r²SCAN+rVV10 predicts that the reaction Ru(tmm)(CO)3 → Ru(tmm)(CO)2* + CO (Ru(tmm)(CO)3 = tricarbonyl(trimethylenemethane)ruthenium) at a full inhibitor layer of butanethiol (bound by BuSH → C4H9S* + H*; 0.7 per nm²) on SiO2 (amorphous, dried, strained exposed Si, 1.4 free OH/nm²) (lateral cell area: 1.45 nm²) (remark: an unconfirmed saddle; one patch of a glass that a learned potential made; the slab has a lower form) has a qB(reacting O, TS) from Bader charge analysis of -1.44 e, a qB(reacting Ru, TS) from Bader charge analysis of 0.87 e and a qB(reacting C, TS) from Bader charge analysis of 1.16 e.
r²SCAN+rVV10 predicts that the reaction O-H* + Hf(NMe2)4 → O-Hf(NMe2)3* + HNMe2 (Hf(NMe2)4 = tetrakis(dimethylamido)hafnium) at a full inhibitor layer of dichlorodimethylsilane (bound by SiMe2Cl2 + H* → SiC2H6Cl* + HCl; 3.3 per nm²) on amorphous HfO2 surface with an OH density of 6.7 nm⁻² (lateral cell area: 1.19 nm²) (remark: one patch of a glass that a learned potential made) has a qB(reacting O, TS) from Bader charge analysis of -1.25 e, a qB(reacting H, TS) from Bader charge analysis of 0.57 e, a qB(reacting Hf, TS) from Bader charge analysis of 2.42 e and a qB(reacting N, TS) from Bader charge analysis of -1.24 e.
r²SCAN+rVV10 predicts that the reaction O-H* + WOCl4 → O-WOCl3* + HCl at a full inhibitor layer of (dimethylamino)trimethylsilane (bound by SiMe3(NMe2) + H* → SiC3H9* + C2H7N; 2.7 per nm²), less one molecule per cell, on amorphous Al2O3 surface with an OH density of 7.2 nm⁻² (lateral cell area: 1.11 nm²) (remark: one patch of a glass that a learned potential made; the slab has a lower form) has a qB(reacting O, TS) from Bader charge analysis of -1.24 e, a qB(reacting H, TS) from Bader charge analysis of 0.50 e, a qB(reacting W, TS) from Bader charge analysis of 2.74 e and a qB(reacting Cl, TS) from Bader charge analysis of -0.54 e.